Calculated properties

r²SCAN+rVV10 with HSE06 band edges gives Bi on Mo's site in 3R-MoS2 (space group R3m) (remark: spin-orbit coupling matters here, and is left out; a charge may not be stable; this method missed its lab check) a charge-state transition level (1-/2-) referenced to the VBM of 1.19 eV and a charge-state transition level (1-/2-) under the CBM of 0.24 eV.